Computed values

According to r2SCAN, SrCuIn3 (1 0 0) (I4mm) (4.5 Å film) has a work function of 3.56 eV.
At the BLYP level, a (10-10) film of La6AlSb2 (about 7 Å thick (on the ordered crystal's own axes), with Lu for the outermost La) shows a work function of 2.29 eV.
According to HSE06, Ti5Ru4Al (1 1 0) (P4/mmm) (8.7 Å film) has a work function of 4.71 eV.
According to HSE06, LaPd4In2 (1 0 1) (I4/mmm) (8.7 Å film) has a work function of 4.33 eV.